At the r²SCAN+rVV10 level, CsNaRuCl6 [C2] shows an avg. Bader vol. (Cs) of 39.0 Å^3, an avg. Bader vol. (Na) of 9.1 Å^3, an avg. Bader vol. (Ru) of 12.5 Å^3 and an avg. Bader vol. (Cl) of 32.3 Å^3. At the r²SCAN+U level, Mg2CrO2(BO3) [Pbam, No. 55] shows an avg. Bader vol. (Mg) of 4.5 Å^3, an avg. Bader vol. (Cr) of 7.8 Å^3, an avg. Bader vol. (B) of 1.5 Å^3 and an avg. Bader vol. (O) of 13.1 Å^3. At the r²SCAN+rVV10 level, C16H15N3O2 [P-1, No. 2] shows an avg. Bader vol. (C) of 9.2 Å^3, an avg. Bader vol. (H) of 6.2 Å^3, an avg. Bader vol. (O) of 16.6 Å^3 and an avg. Bader vol. (N) of 13.0 Å^3. At the DFT (r2SCAN) level, Ca2IrCu2 [C2/c] shows an avg. Bader vol. (Ca) of 13.8 Å^3, an avg. Bader vol. (Ir) of 30.9 Å^3 and an avg. Bader vol. (Cu) of 18.9 Å^3. According to DFT (r2SCAN), Pd2AgGa8 [C2/m, No. 12] has an avg. Bader vol. (Pd) of 19.8 Å^3, an avg. Bader vol. (Ag) of 18.5 Å^3 and an avg. Bader vol. (Ga) of 17.1 Å^3. According to DFT (r2SCAN), Ni17S18 [R-3m, No. 166] has an avg. Bader vol. (Ni) of 9.8 Å^3 and an avg. Bader vol. (S) of 18.3 Å^3. At the r²SCAN+rVV10 level, NaCaPaS4 [Imma, No. 74] shows an avg. Bader vol. (Na) of 10.6 Å^3, an avg. Bader vol. (Ca) of 13.4 Å^3, an avg. Bader vol. (Pa) of 18.9 Å^3 and an avg. Bader vol. (S) of 36.1 Å^3. At the DFT (r2SCAN) level, Co3Cu2Ga8 [Cmmm] shows an avg. Bader vol. (Co) of 12.9 Å^3, an avg. Bader vol. (Cu) of 14.1 Å^3 and an avg. Bader vol. (Ga) of 14.6 Å^3.